First-principles data

Compound & Space group & Case & Method & Result \\
\hline
Sc9Al3N2 & P-3m1 & - & DFT (PBEsol) & density of states within about 0.4 eV of the Fermi level 0.753 states/eV per atom \\
Bi2Y3S & P-3m1 & Mo-on-Bi substitution (Mo(Bi)), 1/8 substitution & r²SCAN+SOC & density of states within about 0.4 eV of the Fermi level 0.361 states/eV per atom \\
Al10CuIrW4 & P4/mmm & neutral Cu-on-W antisite (Cu(W)) (site 2 of 3), cell size N_atoms = 32 & DFT-LDA & density of states within about 0.4 eV of the Fermi level 0.383 states/eV per atom \\
Co2Nb & Fd-3m & Fe-on-Nb substitution (Fe(Nb)), 1/8 substitution & DFT (PBEsol) & density of states within about 0.4 eV of the Fermi level 1.476 states/eV per atom; spin polarisation near the Fermi level -13.85 %; largest spin moment on one atom 2.307 μB \\